Within r2SCAN+D4, Ag15Br18GaLi2 in P31m (treated as non-magnetic) is found to have a density of 5.36 g/cc.
In the lab, ZrO2 (monoclinic, P21/c) shows a density of 5.83 g/cm³. In the lab, ZrO2 (phase not stated) shows a cohesive energy of 7.7 eV per atom (heat of atomization, solid oxide). Within r²SCAN, zirconium dioxide (ZrO2) in Pbcn is found to have a density of 5.48 g/cc, a decomposition energy ΔE_d (compound minus competing phases) of 41 meV per atom and an E_coh of 7.49 eV atom⁻¹.
Within r²SCAN, Au6Mo2N3Ti2 in R-3m is found to have a density of 14.02 g/cc, a decomposition energy ΔE_d (compound minus competing phases) of 47 meV per atom, an E_coh of 4.91 eV atom⁻¹ and a density of states at the Fermi level of 0.41 per eV per atom.
Experimentally, Cu2NiO4Ti (CuFeO2 type, R-3m) has a density of 5.48 g/cm³ (X-ray density). Within r2SCAN+U, Cu2NiO4Ti in P2/c is found to have a density of 5.52 g/cc and a decomposition energy ΔE_d (compound minus competing phases) of 4 meV per atom.
Within r²SCAN, B2Co3Er in P6/mmm is found to have a density of 9.60 g/cc, a decomposition energy ΔE_d (compound minus competing phases) of 14 meV per atom and a density of states at the Fermi level of 0.34 per eV per atom.
Pt2Sb in Pnma was studied in r²SCAN, where its density equals 15.66 g/cc, its decomposition energy ΔE_d (compound minus competing phases) equals 124 meV per atom, its E_coh equals 4.85 eV atom⁻¹ and its density of states at the Fermi level equals 0.39 per eV per atom.
AsP2Pd2Se in P2_12_12 was studied in r²SCAN, where its density equals 6.41 g/cc, its decomposition energy ΔE_d (compound minus competing phases) equals 93 meV per atom, its E_coh equals 3.74 eV atom⁻¹ and its density of states at the Fermi level equals 0.22 per eV per atom.
F6SnSr in R-3 was studied in r²SCAN, where its density equals 5.05 g/cc, its decomposition energy ΔE_d (compound minus competing phases) equals 14 meV per atom and its E_coh equals 4.61 eV atom⁻¹.
Within r²SCAN, As2BaO8Zn2 in C2/c is found to have a density of 4.36 g/cc, a decomposition energy ΔE_d (compound minus competing phases) of 18 meV per atom and an E_coh of 4.44 eV atom⁻¹.
Cu3HfLiTe4 in P-43m was studied in r²SCAN, where its density equals 6.29 g/cc and its E_coh equals 3.74 eV atom⁻¹.
Measurements on Mg2SnO4 (Fd-3m) find a density of 4.74 g/cm³. Within r²SCAN, normal spinel magnesium orthostannate in Fd-3m is found to have a density of 4.88 g/cc, a decomposition energy ΔE_d (compound minus competing phases) of 37 meV per atom and an E_coh of 5.05 eV atom⁻¹.
Pb4Zr3TiO12 in Pm was studied in r²SCAN, where its density equals 7.84 g/cc, its decomposition energy ΔE_d (compound minus competing phases) equals 31 meV per atom and its E_coh equals 6.02 eV atom⁻¹.
Within r²SCAN, Al2GeMgO6 in R3 is found to have a density of 4.55 g/cc and an E_coh of 5.78 eV atom⁻¹.
Within r2SCAN+rVV10, Ga2SbP in I-42d is found to have a density of 5.08 g/cc, a decomposition energy ΔE_d (compound minus competing phases) of 34 meV per atom and an E_coh of 3.43 eV atom⁻¹.
Within r²SCAN, AgPd2W in P6_3/mmc is found to have a density of 13.39 g/cc, a decomposition energy ΔE_d (compound minus competing phases) of 89 meV per atom, an E_coh of 4.74 eV atom⁻¹ and a density of states at the Fermi level of 0.79 per eV per atom.
Co2IrPt in Pmma was studied in r²SCAN, where its density equals 16.10 g/cc, its decomposition energy ΔE_d (compound minus competing phases) equals 48 meV per atom, its E_coh equals 5.58 eV atom⁻¹ and its density of states at the Fermi level equals 0.76 per eV per atom.
ordered AlSb0.5As0.5 in I-42d was studied in r2SCAN+rVV10, where its density equals 4.04 g/cc, its decomposition energy ΔE_d (compound minus competing phases) equals 18 meV per atom and its E_coh equals 3.74 eV atom⁻¹.
Within r²SCAN, Bi2Br10CaCdI2Mg in C2 is found to have a density of 4.55 g/cc, a decomposition energy ΔE_d (compound minus competing phases) of 16 meV per atom and an E_coh of 2.72 eV atom⁻¹.
CmZrO4 in Fd-3m was studied in r²SCAN, where its density equals 9.26 g/cc, its decomposition energy ΔE_d (compound minus competing phases) equals 57 meV per atom and its E_coh equals 6.80 eV atom⁻¹.
Zr3Al2Si in Pnma was studied in r²SCAN, where its density equals 5.12 g/cc, its decomposition energy ΔE_d (compound minus competing phases) equals 37 meV per atom, its E_coh equals 5.50 eV atom⁻¹ and its density of states at the Fermi level equals 0.58 per eV per atom.
Within r²SCAN, Hf3OZn in Cmcm is found to have a density of 12.67 g/cc, a decomposition energy ΔE_d (compound minus competing phases) of 40 meV per atom, an E_coh of 5.91 eV atom⁻¹ and a density of states at the Fermi level of 0.51 per eV per atom.
Within r²SCAN, GaMg18Ni8Sb8Te12Zn in Pm is found to have a density of 5.50 g/cc, a decomposition energy ΔE_d (compound minus competing phases) of 62 meV per atom, an E_coh of 3.17 eV atom⁻¹ and a density of states at the Fermi level of 0.23 per eV per atom.
Within r²SCAN, BeCN2 in I-42d is found to have a density of 2.16 g/cc, a decomposition energy ΔE_d (compound minus competing phases) of 61 meV per atom and an E_coh of 5.78 eV atom⁻¹.
Within r²SCAN, As5C6Hf10 in P2/m is found to have a density of 11.08 g/cc, a decomposition energy ΔE_d (compound minus competing phases) of 93 meV per atom, an E_coh of 6.87 eV atom⁻¹ and a density of states at the Fermi level of 0.41 per eV per atom.
Within r2SCAN+U, La2Mo2O7 in Pnnm is found to have a density of 6.56 g/cc and a decomposition energy ΔE_d (compound minus competing phases) of 67 meV per atom.
Within r²SCAN, F7GeIn in P-1 is found to have a density of 4.76 g/cc and an E_coh of 4.07 eV atom⁻¹.
CuKS4Sc2 in R3m was studied in r2SCAN+rVV10, where its density equals 3.29 g/cc, its decomposition energy ΔE_d (compound minus competing phases) equals 18 meV per atom and its E_coh equals 4.99 eV atom⁻¹.
GaPtZr in P-62c was studied in r²SCAN, where its density equals 11.23 g/cc, its decomposition energy ΔE_d (compound minus competing phases) equals -86 meV per atom, its E_coh equals 5.82 eV atom⁻¹ and its density of states at the Fermi level equals 0.36 per eV per atom.
Mg12Hf11CrB47C in Cm was studied in GGA-PBEsol, where its density equals 6.81 g/cc, its decomposition energy ΔE_d (compound minus competing phases) equals 50 meV per atom and its density of states at the Fermi level equals 0.15 per eV per atom.
Experimentally, Pt2Si (I4/mmm) has a density of 16.268 g/cm³ (X-ray). Within r²SCAN, diplatinum silicide (Pt2Si) in I4/mmm is found to have a density of 14.99 g/cc, a decomposition energy ΔE_d (compound minus competing phases) of -73 meV per atom, an E_coh of 6.11 eV atom⁻¹ and a density of states at the Fermi level of 0.23 per eV per atom.
Within r2SCAN+rVV10, La2InAlO6 in Cmc21 is found to have a density of 5.98 g/cc, a decomposition energy ΔE_d (compound minus competing phases) of 171 meV per atom and an E_coh of 6.30 eV atom⁻¹.
CoGa2Ni in Fm-3m (treated as non-magnetic) was studied in r²SCAN, where its density equals 9.09 g/cc, its E_coh equals 3.99 eV atom⁻¹ and its density of states at the Fermi level equals 0.881 per eV per atom.